Simulation summary

Crystal & Symmetry & System & Theory & Remark & Result \\
\hline
I2NbP2Sb & P-6m2, no. 187 & - & DFT-LDA & - & electronic DOS in a window of about ±0.2 eV centered on the Fermi energy 0.691 states/eV per atom \\
AlFe2SbY2 & Amm2, no. 38 & - & GGA-PBE & - & electronic DOS in a window of about ±0.2 eV centered on the Fermi energy 0.968 states/eV per atom; electron spin polarization in an energy window around EF -8.80 %; largest single-site spin moment (m_max) 1.761 μB \\
MoAg6 & Fm-3m & - & GGA-PBEsol & - & electronic DOS in a window of about ±0.2 eV centered on the Fermi energy 0.503 states/eV per atom; electron spin polarization in an energy window around EF -5.95 %; largest single-site spin moment (m_max) 2.314 μB \\
SnMoO5 & Amm2 & at 5 GPa & GGA-PBEsol & doubtful & electronic DOS in a window of about ±0.2 eV centered on the Fermi energy 0.129 states/eV per atom \\
MnNiSSe & Pmc21 & -1% uniaxial strain along [100] & DFT-LDA & - & electronic DOS in a window of about ±0.2 eV centered on the Fermi energy 0.430 states/eV per atom; electron spin polarization in an energy window around EF 76.16 %; largest single-site spin moment (m_max) 3.598 μB \\
HgSbTe2 & P-6m2, no. 187 & - & PBE+rVV10L & doubtful & electronic DOS in a window of about ±0.2 eV centered on the Fermi energy 0.822 states/eV per atom; mean magnitude of the group velocity on the Fermi surface 3.184 10⁵ m/s \\
CoHf2NiSi2 & R3m, no. 160 & -0.5% uniaxial strain parallel to [0001] & revTPSS & - & electronic DOS in a window of about ±0.2 eV centered on the Fermi energy 1.060 states/eV per atom; electron spin polarization in an energy window around EF -32.66 %; largest single-site spin moment (m_max) 0.460 μB \\
Ag2Cu3NiSn2 & Pm, no. 6 & (001) plane strained biaxially by -2.4% & GGA-PBE & - & electronic DOS in a window of about ±0.2 eV centered on the Fermi energy 0.335 states/eV per atom; total energy per atom referenced to zero strain 6.426 meV atom⁻¹; average in-plane normal stress (+ tensile, − compressive) -2.368 GPa \\
C2MoReTe2 & P2/m, no. 10 & - & DFT-LDA & - & electronic DOS in a window of about ±0.2 eV centered on the Fermi energy 0.475 states/eV per atom \\
Co2GeSi & Pmn21 & - & WC & - & electronic DOS in a window of about ±0.2 eV centered on the Fermi energy 0.580 states/eV per atom; electron spin polarization in an energy window around EF -23.19 %; largest single-site spin moment (m_max) 0.308 μB \\
NbSe4V & Cmmm, no. 65 & - & GGA-PBEsol & - & electronic DOS in a window of about ±0.2 eV centered on the Fermi energy 0.725 states/eV per atom; electron spin polarization in an energy window around EF 16.69 %; largest single-site spin moment (m_max) 0.469 μB \\
CaGaAl2As & P3m1 & -3% uniaxial strain along [0001], other dimensions held & PW91 & - & electronic DOS in a window of about ±0.2 eV centered on the Fermi energy 0.216 states/eV per atom; total energy per atom referenced to zero strain 5.786 meV atom⁻¹; uniaxial stress (+ tensile, − compressive) -2.682 GPa \\
AlGa3 & I4/mmm, no. 139 & pressure: 8 GPa & GGA-PBEsol & - & electronic DOS in a window of about ±0.2 eV centered on the Fermi energy 0.393 states/eV per atom; mean magnitude of the group velocity on the Fermi surface 14.66 10⁵ m/s \\
Ni2Cu & I4/mmm & +2% biaxial strain in the (001) plane & TPSS & - & electronic DOS in a window of about ±0.2 eV centered on the Fermi energy 1.302 states/eV per atom; mean magnitude of the group velocity on the Fermi surface 2.404 10⁵ m/s; electron spin polarization in an energy window around EF -70.26 %; largest single-site spin moment (m_max) 0.482 μB \\
MgCd2Zn2Te5 & C2/m & - & GGA-PBE & - & electronic DOS in a window of about ±0.2 eV centered on the Fermi energy 0.398 states/eV per atom \\
GeSiTi & C2/c, no. 15 & - & WC & - & electronic DOS in a window of about ±0.2 eV centered on the Fermi energy 0.360 states/eV per atom \\